Calculated properties

Formula & Symmetry & Theory & Result \\
\hline
ScZrB4 & P6/mmm & r2SCAN meta-GGA & N(E_F) 0.24 per eV per atom \\
HfCoRu2C & P4/mmm & r2SCAN meta-GGA & average imaginary part of the interband relative permittivity (800–2500 nm) 18 \\
NiMnTe4 & P2/m & r2SCAN+rVV10 & compression modulus 44 GPa \\
Hf2Zr3Zn & P4/mmm & r2SCAN meta-GGA & unscreened Drude plasma energy 4.21 eV; lowest unscreened intraband plasma energy over electric-field directions 3.44 eV; first (lowest) plasmon energy 16.39 eV; plasmonic quality factor −ε_1/ε_2 at 633 nm 0.26; solar absorptivity of the opaque material 40 %; visible light transmittance of a 10 nm film 26 % \\